| Formula | Symmetry | System | Functional | Remark | Result |
|---|---|---|---|---|---|
| Sc₆Al₂O | Fm-3m | - | HSE06 | doubtful: it includes the strain energy of another functional's geometry | formation enthalpy -0.93 eV/atom |
| Ca6IrAg5 | C2/m | Pd substituting for Ag (next to 8 Ca), 1 in 15 | LDA | - | DOS near EF (about ±0.4 eV) 0.540 states/eV per atom |
| Sc₄Zn | I4/mmm | cadmium-on-zinc substitution, 1 in 5 | optPBE-vdW | - | ΔE_sub 0.29 eV |
| KNa₂P | Fm-3m | - | LDA (VWN) | - | electron effective mass m* 0.10 m₀ |